compound, space group, functional, remark, ΔEf [eV per atom], expt.
ordered In0.75Ga0.25As0.5Sb0.5, Pm, DFT-r2SCAN, -, -0.01, -
ordered In0.5Ga0.5P0.5As0.5, Pmc21, r²SCAN+D3(BJ), doubtful: it includes the strain energy of another functional's geometry, -0.40, -
γ-SnF2, P41212, DFT-PBEsol, -, -2.24, "SnF2 (C2/c): formation enthalpy -648.5 kJ/mol, or -2.24 eV/atom (298.15 K)"
intermetallic TaNi3, Pmmn, DFT-r2SCAN, doubtful: it includes the strain energy of another functional's geometry, -0.33, -